Calculated properties

With PBEsol, we obtain for MgZr3N [No. 221] a min. optical phonon freq. at Γ (imag. as negative) of 176.0 1/cm.

With PBEsol, we obtain for Ba3SiAlSn2 [Imm2] a min. optical phonon freq. at Γ (imag. as negative) of 44.31 1/cm.

Calculations on PtPdCo3 [No. 44] with EAM (force field) yield a min. optical phonon freq. at Γ (imag. as negative) of 80.94 1/cm.

With MACE-MPA-0+D3(BJ) (machine-learned potential), we obtain for C6H9BrN2Se2 [No. 15] a min. optical phonon freq. at Γ (imag. as negative) of 21.36 1/cm.

With PET-OMat-S (machine-learned potential), we obtain for YSc2AlN4 [No. 8] a min. optical phonon freq. at Γ (imag. as negative) of 166.6 1/cm.

With PET-OMat-S (machine-learned potential), we obtain for Nb6AgAu3 [No. 38] a min. optical phonon freq. at Γ (imag. as negative) of 44.46 1/cm.

Calculations on PtCo3Al [No. 44] with EAM (force field) (remark: doubtful: it relaxed to a cell whose proportions differ from the given one's by over 8%) yield a min. optical phonon freq. at Γ (imag. as negative) of 69.40 1/cm.

With MEAM (force field), we obtain for Mn5Co [No. 189] a min. optical phonon freq. at Γ (imag. as negative) of 118.2 1/cm.

With LDA, we obtain for ZrAu7 [Fm-3m] a min. optical phonon freq. at Γ (imag. as negative) of 59.99 1/cm.

Calculations on Ga4NP2Sb [No. 25] with PET-MAD-S 1.6 (machine-learned potential) yield a min. optical phonon freq. at Γ (imag. as negative) of 56.06 1/cm.

Calculations on NaAlSiS4 [I-4] with PET-OMAD-S (machine-learned potential) yield a min. optical phonon freq. at Γ (imag. as negative) of 74.75 1/cm.

With SevenNet-l3i5 (machine-learned potential), we obtain for AuIn3P2Te2 [No. 115] a min. optical phonon freq. at Γ (imag. as negative) of 18.27 1/cm.

With PBEsol, we obtain for Pt2AgIn4 [No. 166] a min. optical phonon freq. at Γ (imag. as negative) of 53.31 1/cm.

Calculations on La4Pt3Zn [No. 25] with PET-OMat-S (machine-learned potential) yield a min. optical phonon freq. at Γ (imag. as negative) of 31.19 1/cm.

With r²SCAN, we obtain for Zr8Mo [I4/mmm] a min. optical phonon freq. at Γ (imag. as negative) of -54.97 1/cm.

Calculations on Ca8Co [No. 225] with HISS yield a min. optical phonon freq. at Γ (imag. as negative) of 63.25 1/cm.

Calculations on Be2Cd3SSe4 [No. 119] with r²SCAN yield a min. optical phonon freq. at Γ (imag. as negative) of 26.28 1/cm.

Calculations on Cu3Te6BrCl2 [No. 1] with PET-OMat-S (machine-learned potential) yield a min. optical phonon freq. at Γ (imag. as negative) of 39.86 1/cm.

Calculations on half-Heusler HfPtPb [F-43m] with vdW-DF3-opt2 yield a min. optical phonon freq. at Γ (imag. as negative) of 128.8 1/cm.

With SevenNet-l3i5 (machine-learned potential), we obtain for YInHf2O7 [No. 74] a min. optical phonon freq. at Γ (imag. as negative) of -89.05 1/cm.

With HSE06+D3(BJ), we obtain for C6N6O3 [No. 14] (at 2 GPa) a min. optical phonon freq. at Γ (imag. as negative) of 29.43 1/cm.

With HSE12s, we obtain for Ti5Rh3 [No. 229] a min. optical phonon freq. at Γ (imag. as negative) of 128.9 1/cm.

Calculations on ZrNiGa [No. 194] with PET-OMat-S (machine-learned potential) yield a min. optical phonon freq. at Γ (imag. as negative) of -63.21 1/cm.

With PBEsol, we obtain for CdZn2S3 [No. 156] a min. optical phonon freq. at Γ (imag. as negative) of 46.97 1/cm, a mean high-frequency relative permittivity of 6.240 and a n_avg (long-wavelength limit, mean over directions) of 2.498.